{"compound": "orthorhombic Cd3Se2Te3Zn2", "space_group": "Imm2, orthorhombic", "method": "SevenNet-0 (machine-learned potential)", "lowest optical phonon at the zone centre (negative if imaginary) [cm⁻¹]": 27.26}
{"compound": "Ba2SnSbO6", "space_group": "Fm-3m", "method": "DFT-PBEsol", "density of states within about 0.2 eV of the Fermi level [states/eV per atom]": 0.084, "shear modulus (Hill average) [GPa]": 84.14, "Young's modulus (Hill average) [GPa]": 211.3, "elastic constant C11 [GPa]": 272.0, "elastic constant C12 [GPa]": 80.11, "elastic constant C44 [GPa]": 77.07}
{"compound": "rhombohedral Pb3S3SeZn", "space_group": "R3m, rhombohedral", "system": "same cell size and shape as SnPb3S3Se", "method": "DFT-r2SCAN", "mean distance to the nearest neighbour [Å]": 2.789, "mean distance from the Zn site to its 6 nearest neighbours [Å]": 2.825}
{"compound": "rhombohedral ScInAl2N4 (scandium indium aluminum nitride)", "space_group": "R-3m, rhombohedral", "method": "SOGGA", "volume [Å³ per atom]": 10.0}
{"compound": "C49 zirconium disilicide", "system": "(001) plane strained biaxially by -2%", "method": "DFT-HSE06", "computed band gap [eV]": 0.00, "experiment": "unstrained ZrSi2 (Cmcm): band gap = 0 eV (metallic, no gap)"}
{"compound": "Mg2ZnO3", "space_group": "Immm", "method": "DFT-PBEsol", "volume [Å³ per atom]": 9.5}
{"compound": "monoclinic hafnium disulfide", "space_group": "C2/m, monoclinic", "method": "DFT-HSE06", "computed smallest direct gap [eV]": 1.989}
{"compound": "ZrRuRhZn", "space_group": "Pmmm", "method": "DFT-HSE06", "energy of formation [eV per atom]": -0.73}
{"compound": "monoclinic SSe3TeZn5", "space_group": "Cm, monoclinic", "system": "(001) plane strained biaxially by +2%", "method": "DFT-r2SCAN", "remark": "without LO-TO splitting", "top optical phonon [cm⁻¹]": 298}
{"compound": "monoclinic BeSTeZn", "space_group": "Cm, monoclinic", "method": "PET-OMAD-S (machine-learned potential)", "bulk modulus [GPa]": 65}
{"compound": "orthorhombic AgK3O2Rb2Te", "space_group": "Pmm2, orthorhombic", "system": "(100) plane strained biaxially by +2%", "method": "DD-RSH-CAM", "computed smallest direct gap [eV]": 3.688}
{"compound": "triclinic Br2ClInTl", "space_group": "P1, triclinic", "method": "DFT-r2SCAN", "bulk modulus [GPa]": 16}
{"compound": "WMo2STe3Se2", "space_group": "Cm", "method": "r²SCAN+rVV10", "energy of formation [eV per atom]": -0.51}
{"compound": "tetragonal intermetallic Ti3NbCu2", "space_group": "P4/mmm, tetragonal", "system": "same cell size and shape as Ti3NbPd2", "method": "PBEsol+SOC", "computed band gap [eV]": 0.00}
{"compound": "tetragonal O5Pr2S2Sn2", "space_group": "I4/mmm, tetragonal", "method": "DFT-PBEsol", "density of states within about 0.4 eV of the Fermi level [states/eV per atom]": 1.073, "spin polarisation near the Fermi level [%]": 96.63, "largest spin moment on one atom [μB]": 1.868}
{"compound": "monoclinic intermetallic BaCu2Sn2", "space_group": "C2/m, monoclinic", "method": "WC", "lowest optical phonon at the zone centre (negative if imaginary) [cm⁻¹]": 87.05}